PBEsol on HSE06 geometries run on wurtzite GaN (P63mc), Mg on Ga's site next to Mg on Ga's site, charge -1, spin 1/2, about Cs symmetry, nucleus: Ga with 4 N at 1.91 to 1.96 Å, 3.7 Å from the atom with the most spin, mean of 2 alike finished: ⁶⁹Ga quadrupolar coupling constant C_Q = -11.3 MHz, Voronoi atomic spin population ρ = -0.001 electrons